DFT results

FePdP6 in C2/m by r²SCAN → interband ε2 (0.5 eV) 2.7, interband ε2 (0.75 eV) 1.7, interband ε2 (1 eV) 1.9, interband ε2 (1.25 eV) 5.0, interband ε2 (1.5 eV) 9.2, interband ε2 (2 eV) 15
Ta2GaC MAX phase by r²SCAN → interband ε2 (3 eV) 18, interband ε2 (5 eV) 9.9
BaCuZn4 in C2/m by r²SCAN → interband ε2 (3 eV) 9.4, interband ε2 (5 eV) 3.9
LaPdAl4 in Pmma by r²SCAN → interband ε2 (0.5 eV) 47, interband ε2 (0.75 eV) 32, interband ε2 (1 eV) 36, interband ε2 (1.25 eV) 35, interband ε2 (1.5 eV) 33, interband ε2 (2 eV) 29
LaPdAl2 in Cmcm by r²SCAN → interband ε2 (3 eV) 7.1, interband ε2 (5 eV) 8.2
Sr2Mg3Zn in R-3m by r²SCAN → interband ε2 (0.5 eV) 73, interband ε2 (0.75 eV) 55, interband ε2 (1 eV) 34, interband ε2 (1.25 eV) 21, interband ε2 (1.5 eV) 15, interband ε2 (2 eV) 6.2
LaSnGe in Cmcm by r²SCAN → interband ε2 (3 eV) 15, interband ε2 (5 eV) 8.0
Ag5Al3 in P-1 by r²SCAN → interband ε2 (3 eV) 9.7, interband ε2 (5 eV) 3.6
Ho3Ni6Si2 in Im-3m by r²SCAN → interband ε2 (3 eV) 11, interband ε2 (5 eV) 7.7
Mg3IrPt2In3 in P-62m by r²SCAN → interband ε2 (3 eV) 8.5, interband ε2 (5 eV) 6.6
SrNiGa in C2/m by r²SCAN → interband ε2 (3 eV) 7.9, interband ε2 (5 eV) 3.5
YSc2Pt9 in P4/mmm by r²SCAN → interband ε2 (0.5 eV) 18, interband ε2 (0.75 eV) 19, interband ε2 (1 eV) 26, interband ε2 (1.25 eV) 20, interband ε2 (1.5 eV) 16, interband ε2 (2 eV) 28